Crystal & Space group & Method & Result \\
\hline
γ-cobalt(II) metavanadate & No. 2 & r²SCAN+U & lowest optical phonon frequency 103 cm⁻¹ \\
CaBi2Te4 & No. 166 & r²SCAN+rVV10 & lowest optical phonon frequency 27 cm⁻¹; maximum phonon frequency ω_max at Γ (with NAC) 220 cm⁻¹ \\
Pb4SnTe5 & No. 166 & r²SCAN+rVV10 & lowest optical phonon frequency 28 cm⁻¹; maximum phonon frequency ω_max at Γ (with NAC) 130 cm⁻¹ \\
Mg4Fe3GaO4(BO3)4 & No. 6 & r²SCAN+U & lowest optical phonon frequency 97 cm⁻¹ \\
orthorhombic iron(III) molybdate & - & r²SCAN+U+rVV10 & lowest optical phonon frequency 22 cm⁻¹ \\
ScInS3 & No. 141 & r²SCAN+rVV10 & lowest optical phonon frequency 41 cm⁻¹; maximum phonon frequency ω_max at Γ (with NAC) 392 cm⁻¹ \\
Fe2WO6 & No. 136 & r²SCAN+U & lowest optical phonon frequency 44 cm⁻¹ \\
Li2VSiO5 & P4/nmm & r²SCAN+U & lowest optical phonon frequency 104 cm⁻¹ \\
MnNbCl6 & No. 148 & r²SCAN+U & lowest optical phonon frequency 90 cm⁻¹ \\
SrMnGe2O6 & No. 15 & r²SCAN+U & lowest optical phonon frequency 68 cm⁻¹ \\
ScHf2Sb & No. 82 & r²SCAN & lowest optical phonon frequency 60 cm⁻¹; maximum phonon frequency ω_max at the Gamma point (no NAC) 256 cm⁻¹; vibrational frequency of scandium moving in phase with its own copies 215.3 cm⁻¹ \\
InSiSe3 & No. 162 & r²SCAN+rVV10 & lowest optical phonon frequency 50 cm⁻¹; maximum phonon frequency ω_max at Γ (with NAC) 544 cm⁻¹ \\
ScSbTe3 & Pnma & r²SCAN+rVV10 & lowest optical phonon frequency 22 cm⁻¹; maximum phonon frequency ω_max at Γ (with NAC) 258 cm⁻¹ \\
AgInSeS & No. 24 & r²SCAN+rVV10 & lowest optical phonon frequency 4 cm⁻¹; maximum phonon frequency ω_max at Γ (with NAC) 331 cm⁻¹ \\
Y3WO7 & No. 63 & r²SCAN+U+rVV10 & lowest optical phonon frequency 39 cm⁻¹ \\
Gd2ZrO5 & No. 14 & r²SCAN & lowest optical phonon frequency 70 cm⁻¹ \\